DFT results

Cd2Zn8Te3S3Se4 (Pm) by PET-OMat-S (machine-learned potential) -> transverse speed of sound in a polycrystal 2.130 km/s, elastic Debye temperature 241.1 K
Zn2CdSSe2 (Cm) by DFT-PBE -> transverse speed of sound in a polycrystal 2.189 km/s, elastic Debye temperature 252.4 K
SnRbCsCl6 (F-43m) by DFT-PBE -> transverse speed of sound in a polycrystal 1.220 km/s, elastic Debye temperature 126.2 K
TiZrNbHfO8 (Pm) by MACE-MPA-0 (machine-learned potential) -> transverse speed of sound in a polycrystal 2.644 km/s, elastic Debye temperature 393.9 K
HfZrMn4 (P63mc) by SevenNet-0 (machine-learned potential) -> transverse speed of sound in a polycrystal 1.533 km/s, elastic Debye temperature 214.0 K
Ga4SbP3 (P-43m) by DFT-PBEsol -> transverse speed of sound in a polycrystal 3.117 km/s, elastic Debye temperature 367.3 K
TeSeO6 (P21/c) by MACE-MPA-0+D3(BJ) (machine-learned potential) -> transverse speed of sound in a polycrystal 3.929 km/s, elastic Debye temperature 578.5 K
AlTi3NiCoRh2 (Amm2) by PET-OMat-S (machine-learned potential) -> transverse speed of sound in a polycrystal 2.176 km/s, elastic Debye temperature 304.4 K
Bi3Y4Sb (Pm-3m) by DFT-PBE -> transverse speed of sound in a polycrystal 2.111 km/s, elastic Debye temperature 221.7 K
KRb2F3 (C2/c) by PET-MAD-S 1.6+D3(BJ) (machine-learned potential) -> transverse speed of sound in a polycrystal 2.135 km/s, elastic Debye temperature 258.2 K
Mg4SnGeSi2N8 (P1) by PET-OMAD-S (machine-learned potential) -> transverse speed of sound in a polycrystal 4.554 km/s, elastic Debye temperature 664.0 K
SnZrGe4Si2O16 (Cm) by MACE-MPA-0+D3(BJ) (machine-learned potential) -> transverse speed of sound in a polycrystal 4.714 km/s, elastic Debye temperature 727.3 K
ScAl2InO6 (Cm) by MACE-MPA-0 (machine-learned potential) -> transverse speed of sound in a polycrystal 3.547 km/s, elastic Debye temperature 527.1 K
Y3ScCu4 (Im-3m) by DFT-r2SCAN -> transverse speed of sound in a polycrystal 2.506 km/s, elastic Debye temperature 307.7 K
Mg2CdZnS4 (Pm) by DFT-PBEsol -> transverse speed of sound in a polycrystal 2.461 km/s, elastic Debye temperature 293.1 K
SnHf2SiO8 (P-1) by SevenNet-l3i5 (machine-learned potential) -> transverse speed of sound in a polycrystal 3.668 km/s, elastic Debye temperature 541.1 K